Simulation summary

According to r²SCAN+rVV10, Ti11PbAl4O2 in Pm (distant pair) (remark: doubtful: it includes the strain energy of another functional's geometry) has a pair interaction energy E_int (negative values indicate attraction) of -0.407 eV.
At the DFT (r2SCAN) level, In8P2SnAs5 in P2 (pair in the middle configuration) shows a pair interaction energy E_int (negative values indicate attraction) of -0.094 eV.
According to WC, Ga14Se7Bi2Te12 in P1 (far pair) (remark: doubtful: it includes the strain energy of another functional's geometry) has a pair interaction energy E_int (negative values indicate attraction) of -0.004 eV.
According to DFT (LDA), Fe4RuSi7 in I4/mmm (closely spaced dopants) (remark: doubtful: it includes the strain energy of another functional's geometry) has a pair interaction energy E_int (negative values indicate attraction) of 0.509 eV.
According to hybrid DFT (HSE06), CdIn5Al2Sb8 in I-4 (distant pair) (remark: doubtful: it includes the strain energy of another functional's geometry) has a pair interaction energy E_int (negative values indicate attraction) of -0.008 eV.
At the hybrid DFT (HSE06) level, Mg9La16Y2 in C2/m (closely spaced dopants) (remark: doubtful: it includes the strain energy of another functional's geometry) shows a pair interaction energy E_int (negative values indicate attraction) of 0.003 eV.
At the DFT (r2SCAN) level, Rb5RaK4Cu2Sb4 in Cm (closely spaced dopants) (remark: doubtful: it includes the strain energy of another functional's geometry) shows a pair interaction energy E_int (negative values indicate attraction) of -0.046 eV.
At the AM05 level, Ag4Te11SI4 in P1 (pair in the middle configuration) (remark: doubtful: it includes the strain energy of another functional's geometry) shows a pair interaction energy E_int (negative values indicate attraction) of -0.011 eV.